crystal; system; functional; remark; stacking energy relative to AbBcBbA BaAcAaB [meV per unit cell]
bilayer of MoSiGeN4 (N-Si-N-Mo-N-Ge-N from the bottom) on MoSi2N4 in AbBcBbA AcCbCcA stacking; stacking sequence read from the bottom up, capital letters denote anions, lattice-matched by strain; HSE06-D3(BJ) on r²SCAN+rVV10 geometries; "not checked against measurements; sensitive to the layer spacing, which this method didn't relax"; 119.66